Calculated properties

- OH-covered a-Al2O3 with 7.2 OH nm⁻², reaction O-H* + InMe3 → O-InMe2* + CH4 (first ligand exchange), 1.11 nm² surface cell: r2SCAN+rVV10 (remark: not checked against measurements; one patch of a glass that a learned potential made) adsorption energy before reaction (negative if bound) -1.30 eV, reaction energy (from the separated reactants to the separated products) -2.38 eV, reaction energy (from the separated reactants to the adsorbed products, before desorption) -2.58 eV, desorption energy of the gaseous product 0.20 eV
- (101) surface of α-cristobalite SiO2 with NH2 at a coverage of 4.9 nm⁻², C atom (in C6H18N3Sn; bonded to 3 H and N; one of 6 alike) of the adsorbed product of the step N-H* + Sn(NMe2)4 → N-Sn(NMe2)3* + HNMe2, at a coverage of 0.61/nm²: r2SCAN+rVV10 (remark: one of several forms of this termination; the surface is metastable, as it has a lower form; the product may have lower forms) shortest bond length C-H 1.09 Å, longest bond length C-H 1.11 Å, bond length C-N 1.45 Å, height above the adsorbate-free surface's top heavy atom 3.6 Å
- initially bare amorphous InGaZnO4, then modified (added HF: 3.4 per nm²), recoil ejection of InF from the surface, kick along the outward normal to the group InF as a whole, which has 4 In-O bonds to the surface and whose In lies 1.92 Å below the highest atom, 1.16 nm² cell at 0 K, one trajectory after a recoil of 13.99 eV: r2SCAN molecular dynamics (remark: a learned potential made the glass) gain in potential energy (at 11.8 fs) 1.29 eV, gain in potential energy (at 23.8 fs) 2.43 eV, gain in potential energy (at 37.3 fs) 4.06 eV, gain in potential energy (at 53.8 fs) 5.45 eV, gain in potential energy (at 70.3 fs) 6.26 eV, gain in potential energy (at 92.8 fs) 7.82 eV
- bilayer of MoSiGeN4 (N-Si-N-Mo-N-Ge-N from the bottom) on MoSi2N4 with its upper layer shifted 7/12 of the cell's long diagonal from AbBcBbA AcCbCcA stacking, sites lettered from the bottom, anions in capitals, strained to a common lattice, AbBcBbA BaAcAaB is at 1/3: r2SCAN+rVV10 (remark: not checked against measurements) energy relative to AbBcBbA BaAcAaB stacking 44.32 meV per unit cell, interlayer spacing between the facing atomic planes 3.131 Å, electrostatic potential step (vacuum above minus below) -580.6 mV
- MgSe2Zn (space group P-4m2, tetragonal), Te replacing Se, atomically ordered alloy: DD-RSH-CAM distance from the Te atom to its nearest neighbour, Se (charge +2) 2.60 Å, displacement of the Te atom from the lattice site (charge +2) 0.72 Å
- vitreous MgAl2O4, one H2 molecule, most stable site in a single supercell, center 2.34 Å from the nearest unperturbed host atom, shortest guest–host distance d(H–O) = 2.23 Å: r2SCAN on r2SCAN+rVV10 geometries (remark: not checked against measurements; a learned potential made the glass) solution energy (from the free gas, negative if bound) 0.04 eV
- free-standing fluorite (Fm-3m) CeO2(100) slab with 6 cation layers, with 1 NH in place of 1 O per face in a 29 Å² surface unit cell: HSE06 on r2SCAN+rVV10 geometries (remark: not checked against measurements) surface energy (mean of both faces, relative to the crystal and free NH3 and H2O at 0 K) 2.20 J/m², energy relative to the bulk cubic (fluorite, Fm-3m) phase and free NH3 and H2O at 0 K 672.7 meV per cation, energy change from the bare film (per O replaced by NH, taking up NH3 and giving off H2O, negative if favorable) 1.219 eV
- gaseous BCl2(OH), name: dichloro(hydroxy)borane: binary-encounter-Bethe (BEB) theory on G0W0 levels//ωB97X-D3(BJ) (remark: this method missed its lab check) peak total electron-impact ionization cross section 9.94 Å²
- clean NiO(100) slab, ligand transfer O* + Hacac → O-H* + acac*, which hands acac to a top Ni atom (originally bonded to 5 O), 1.38 nm² surface cell: HSE06-D3(BJ)//r2SCAN+rVV10 (remark: not checked against measurements) adsorption energy before reaction (negative if bound) -1.08 eV, reaction energy (from the separated reactants to the product) -1.23 eV
- InP (F-43m) with a substitutional gallium concentration of 1.2×10²¹ cm⁻³ (6.25% of the indium sublattice), periodic impurity array (q = 0), undoped r2SCAN+rVV10 latt. params., w/o SOC: TASK on r2SCAN geometries (remark: not checked against measurements) number of free carriers per dopant in the host's bands 0.00
- a-In-Ga-O (cation ratio In:Ga = 1:1), Ga atom (with a share of the trapped electrons; neighbours O at 1.91, 1.92, 2.04 and 2.08 Å; nearest metal Ga at 3.00 Å; 1.52 Å from the defect) at an O vacancy (charge 0; the missing O was bonded to 3 In and 1 Ga; nearest metals Ga at 1.5 Å, In at 2.0 Å, In at 2.4 Å, In at 2.5 Å and Ga at 3.5 Å): r2SCAN ΔSCF (remark: not checked against measurements; a learned potential made the glass) core-level Ga 2p binding-energy shift (relative to its element's mean in the defect-free film) -0.56 eV
- S diffusion along the coincidence interface of Ir(111) with bcc Ta(110), 6:5 coincidence cell, rotation angle 19.5°, Ta strained by 0.8% and -1.3%: RPBE (remark: the same calculation in r2SCAN missed its lab check; an idealized interface; metastable, as the host can rebuild around the defect; may depend on the cell's width) migration barrier of the pair of substitutional S and a vacancy on Ir sites (along [-101]) 1.95 eV, migration barrier of the pair of substitutional S and a vacancy on Ir sites (along [1-21]) 1.95 eV
- a-In–Ga–Zn–O with cation ratio In:Ga:Zn = 3:2:1, O atom (bonded to 2 Ga and 1 Zn at 1.86 to 1.93 Å), defect-free, melt-quenched sample 7: r²SCAN (remark: such values missed their lab check; a learned potential made the glass) quadrupole coupling C_Q of ¹⁷O 4.95 MHz, field-gradient asymmetry η 0.65
- a-In–Ga–Zn–O with cation ratio In:Ga:Zn = 2:3:1, O atom (of a hydroxyl; neighbours Ga at 1.97 Å (which has 5 O), Ga at 1.97 Å (5 O); H at 0.974 Å; 0.97 Å from the defect) at interstitial H (charge +1; as a hydroxyl; nearest metals Ga at 2.4 Å, Ga at 2.5 Å, Ga at 2.9 Å, Ga at 2.9 Å and In at 3.4 Å), spectral broadening 1 eV, measured ZnO peak used as the energy calibration standard: LAK with a full core hole on r2SCAN geometries (remark: such values missed their lab check; a learned potential made the glass) onset of the O K-edge absorption (where the cross-section reaches 0.25 Mb) 533.91 eV, centroid of the O K-edge absorption (over 528 to 548 eV) 539.64 eV, peak energy of the O K-edge absorption (1st of 2 peaks) 535.7 eV, peak energy of the O K-edge absorption (2nd of 2 peaks) 541.6 eV
- single Co adatom on Cu(100) with 0.25 ML Ir substituted into the top layer: RPBE (remark: not checked against measurements; the adatom is partly embedded, or the surface buckles under it; probably depends on the cell's size; the added element's arrangement is assumed) barrier for exchange with a surface atom 0.338 eV
- Na/In co-substituted ZnO in the layered hexagonal phase, kept flat, with cation-site fractions of 8.33% and 8.33%, respectively, 0 GPa, Zn40Na4In4O48 quasirandom supercell, single configuration: LDA (remark: not checked against measurements) energy relative to the wurtzite phase 73.2 meV per formula unit